{"formula": "tetragonal K4Mg4As2BiSb", "sg": "#107", "xc": "DFT-PBEsol", "heat of formation [eV atom⁻¹]": -0.6}
{"formula": "monoclinic ordered Mg0.25Zn0.75S0.5Te0.5", "sg": "#6", "xc": "DFT-PBEsol", "heat of formation [eV atom⁻¹]": -0.6}
{"formula": "rhombohedral ordered LaTe0.75S0.25", "sg": "#166", "xc": "DFT-HSE06", "remark": "doubtful: it includes the strain energy of another functional's geometry", "heat of formation [eV atom⁻¹]": -1.9}
{"formula": "BaSr5N3H3", "sg": "P31m", "xc": "DFT-HSE06", "heat of formation [eV atom⁻¹]": -0.6}